- gas-phase dissociative electron attachment e⁻ + ZrEt → Zr + C2H5⁻: B2GP-PLYP-D3(BJ)//ωB97X-D3(BJ) (remark: not checked against measurements; a ground state's spin is unsure; an atom's spin-orbit lowering may be too small) thermodynamic threshold energy at 0 K 2.64 eV
- e + RuOBr$_{4}$ → O + RuBr$_{4}$+ + 2e (dissociative ionization, gas phase): PBE0-D3(BJ)//ωB97X-D3(BJ) (remark: not checked against measurements) thermodynamic threshold energy at 0 K 12.05 eV
- gas-phase dissociative ionization e⁻ + Te(vinyl)2 → Te(vinyl)⁺ + C2H3 + 2 e⁻: PBE0-D3(BJ)//ωB97X-D3(BJ) (remark: not checked against measurements) thermodynamic threshold energy at 0 K 10.79 eV
- the gas-phase dissociative electron attachment e⁻ + InMe2(dmae) → InMe2 + dmae⁻, dmae: 2-dimethylaminoethoxo: PBE0-D3(BJ)//ωB97X-D3(BJ) (remark: not checked against measurements) thermodynamic threshold energy at 0 K 2.20 eV
- gas-phase dissociative electron attachment e⁻ + Fe(dmbd)(CO)2 → Fe(dmbd)(CO)⁻ + CO, dmbd: 2,3-dimethylbutadiene: r2SCAN-D4//ωB97X-D3(BJ) (remark: not checked against measurements; a ground state's spin is unsure) thermodynamic threshold energy at 0 K 0.64 eV
- gas-phase dissociative ionization e⁻ + Ru(EtCp)(CO)2 → Ru(CO)2⁺ + EtCp + 2 e⁻: B2GP-PLYP-D3(BJ)//ωB97X-D3(BJ) (remark: not checked against measurements) thermodynamic threshold energy at 0 K 12.04 eV
- gas-phase dissociative ionization e⁻ + TeMe(NCO) → Te(NCO)⁺ + CH3 + 2 e⁻: ωB97M-V//ωB97X-D3(BJ) (remark: not checked against measurements) thermodynamic threshold energy at 0 K 10.96 eV
- fragmentation of an isolated GeH$_{3}$(CF$_{3}$) molecule into GeH$_{3}$⁻ and CF$_{3}$ upon electron attachment: ωB97M-V//ωB97X-D3(BJ) (remark: not checked against measurements) thermodynamic threshold energy at 0 K 1.67 eV
- gas-phase ion-pair formation e⁻ + Si(OtBu)3 → Si(OtBu)2⁺ + OtBu⁻ + e⁻: B2GP-PLYP-D3(BJ)//ωB97X-D3(BJ) (remark: not checked against measurements) thermodynamic threshold energy at 0 K 9.00 eV
- gas-phase dissociative ionization e⁻ + Si(allyl)H3 → SiH3⁺ + allyl + 2 e⁻: B2GP-PLYP-D3(BJ)//ωB97X-D3(BJ) (remark: not checked against measurements) thermodynamic threshold energy at 0 K 11.04 eV
- dissociative electron attachment to gas-phase InBr$_{3}$ yielding Br⁻ and InBr$_{2}$: B2GP-PLYP-D3(BJ)//ωB97X-D3(BJ) (remark: not checked against measurements) thermodynamic threshold energy at 0 K -0.12 eV
- gas-phase dissociative electron attachment e⁻ + MgMeCl → MgMe + Cl⁻: ωB97M-V//ωB97X-D3(BJ) (remark: not checked against measurements) thermodynamic threshold energy at 0 K 1.38 eV
- gas-phase ion-pair formation e⁻ + HfH(NMe2) → Hf(NMe2)⁺ + H⁻ + e⁻: r2SCAN-D4//ωB97X-D3(BJ) (remark: not checked against measurements; the spin-orbit correction may lower a closed shell slightly too much) thermodynamic threshold energy at 0 K 8.17 eV
- gas-phase dissociative ionization e⁻ + SiCl3(NMe2) → SiCl3⁺ + NMe2 + 2 e⁻: r2SCAN-D4//ωB97X-D3(BJ) (remark: not checked against measurements) thermodynamic threshold energy at 0 K 11.75 eV
- the gas-phase dissociative electron attachment e⁻ + SiF(NHMe) → SiF⁻ + NHMe: ωB97M-V//ωB97X-D3(BJ) (remark: not checked against measurements) thermodynamic threshold energy at 0 K 3.70 eV
- the gas-phase dissociative ionization e⁻ + Si(OMe)3(StBu) → Si(OMe)2(StBu)⁺ + OCH3 + 2 e⁻: PBE0-D3(BJ)//ωB97X-D3(BJ) (remark: not checked against measurements) thermodynamic threshold energy at 0 K 10.68 eV